DFT results

r2SCAN predicts that monoclinic B2 N2 S1 Sc8 Se3 [C2/m, monoclinic] has an average of the 6 shortest interatomic distances from the B site of 2.389 Å. r2SCAN predicts that monoclinic B3 Nb2 Zr2 [C2/m, monoclinic] has an average of the 6 shortest interatomic distances from the B site of 2.357 Å. r2SCAN gives monoclinic B3 N2 Zr6 [C2/m, monoclinic] an average of the 6 shortest interatomic distances from the B site of 2.398 Å.